* tetragonal YGaAl2N4 (space group #111): r²SCAN (remark: doubtful: it includes the strain energy of another functional's geometry) formation energy -1.18 eV/atom
* orthorhombic Zn5S4Se (space group #71): GGA-PBE formation energy -0.46 eV/atom
* cubic Ca3VO4 (space group #221): revPBE formation energy -2.41 eV/atom
* orthorhombic Pb4Bi2PN (space group #38): GGA-PBEsol formation energy 0.22 eV/atom
* HfO2 (space group Pbcn): RPBE (remark: doubtful: it includes the strain energy of another functional's geometry) formation energy -3.24 eV/atom [lab value: HfO2 (phase not stated): formation enthalpy -273.6 kcal/mol, or -3.955 eV/atom (298.15 K, combustion calorimetry)]
* trigonal SnNbS4 (space group #156): r²SCAN (remark: doubtful: it includes the strain energy of another functional's geometry) formation energy -0.79 eV/atom
* monoclinic CdZn2STe2 (space group #8): r²SCAN formation energy -0.64 eV/atom
* PbTiSe3 (space group R3m): LDA formation energy -0.79 eV/atom
* tetragonal BaNbMnAs2 (space group #119): SevenNet-0 (machine-learned potential) formation energy -0.61 eV/atom
* orthorhombic HfTiGe2 (space group #65): GGA-PBE formation energy -0.45 eV/atom
* trigonal Zn6S2Se3Te (space group #156): PET-OMAD-S+D3(BJ) (machine-learned potential) formation energy -0.61 eV/atom
* monoclinic CoPd2Au2Cu (space group #6): GGA-PBE formation energy 0.06 eV/atom
* CdNiSeTe (space group Cm): GGA-PBEsol formation energy -0.21 eV/atom
* monoclinic CdHgBr4 (space group #12): PBE+D3(BJ) formation energy -0.85 eV/atom
* tetragonal Sr2HfNbO6 (space group #123): GGA-PBE formation energy -3.03 eV/atom
* tetragonal Pd4S (space group #114): PET-OMat-S (machine-learned potential) formation energy -0.18 eV/atom [lab value: formation enthalpy -67 kJ/mol (298 K)]